Computed values

- RhCu<sub>2</sub> [No. 189]: DFT-r2SCAN mass density 10.03 g/cm^3, avg. NN distance r<sub>NN</sub> 2.518 Å, unit-cell parameter a 7.220 Å, cell length c 2.530 Å, average distance from the Rh site to its 11 nearest neighbors 2.576 Å
- AgScZr<sub>2</sub> [No. 99]: DFT-r2SCAN mass density 6.405 g/cm^3, avg. NN distance r<sub>NN</sub> 3.031 Å, unit-cell parameter a 3.228 Å, cell length c 8.341 Å, average distance from the Ag site to its 12 nearest neighbors 3.078 Å
- SnC<sub>5</sub>Si<sub>2</sub> [No. 82]: DFT-r2SCAN mass density 4.753 g/cm^3, avg. NN distance r<sub>NN</sub> 1.767 Å, unit-cell parameter a 4.348 Å, cell length c 8.681 Å, average distance from the C site to its 4 nearest neighbors 1.845 Å
- LaAsO<sub>4</sub> [No. 141]: DFT-r2SCAN mass density 5.130 g/cm^3, avg. NN distance r<sub>NN</sub> 1.820 Å, unit-cell parameter a 7.401 Å, cell length c 6.567 Å, average distance from the La site to its 8 nearest neighbors 2.514 Å
- NaLi<sub>2</sub>AlF<sub>6</sub> [No. 148]: DFT-r2SCAN mass density 2.851 g/cm^3, avg. NN distance r<sub>NN</sub> 1.872 Å, unit-cell parameter a 5.160 Å, cell length c 13.48 Å, average distance from the Li site to its 3 nearest neighbors 1.888 Å
- Ba<sub>2</sub>TiS<sub>2</sub>Te<sub>2</sub> [No. 139]: DFT-r2SCAN mass density 5.133 g/cm^3, avg. NN distance r<sub>NN</sub> 2.812 Å, unit-cell parameter a 4.892 Å, cell length c 17.35 Å, average distance from the Ti site to its 4 nearest neighbors 2.446 Å
- Ca<sub>2</sub>Au<sub>2</sub>Ag<sub>2</sub>Si<sub>3</sub>Ge [No. 5]: DFT-r2SCAN mass density 7.314 g/cm^3, avg. NN distance r<sub>NN</sub> 2.595 Å, unit-cell parameter a 6.069 Å, lattice parameter b 10.40 Å, cell length c 6.089 Å, interaxial angle β in the conventional cell 90.18 degrees
- Zn3PdAg [C2/c]: DFT-r2SCAN mass density 9.277 g/cm^3, avg. NN distance r<sub>NN</sub> 2.650 Å, unit-cell parameter a 4.640 Å, lattice parameter b 14.03 Å, cell length c 4.751 Å, interaxial angle β in the conventional cell 108.2 degrees
- Mg<sub>4</sub>Zn<sub>3</sub>Ga [No. 123]: DFT-r2SCAN mass density 4.256 g/cm^3, avg. NN distance r<sub>NN</sub> 2.834 Å, average distance from the Zn site to its 8 nearest neighbors 2.825 Å
- Mo<sub>4</sub>C [No. 141]: DFT-r2SCAN mass density 9.511 g/cm^3, avg. NN distance r<sub>NN</sub> 2.138 Å, unit-cell parameter a 6.935 Å, cell length c 5.747 Å, average first-shell bond length around the Mo site 2.138 Å
- TaNiCuAl [No. 216]: DFT-r2SCAN mass density 10.20 g/cm^3, avg. NN distance r<sub>NN</sub> 2.594 Å, unit-cell parameter a 5.992 Å, average distance from the Ni site to its 8 nearest neighbors 2.594 Å
- In<sub>2</sub>Sc<sub>3</sub>P<sub>4</sub>N [No. 8]: DFT-r2SCAN mass density 4.419 g/cm^3, avg. NN distance r<sub>NN</sub> 2.463 Å, unit-cell parameter a 12.32 Å, lattice parameter b 3.584 Å, cell length c 9.390 Å, interaxial angle β in the conventional cell 114.4 degrees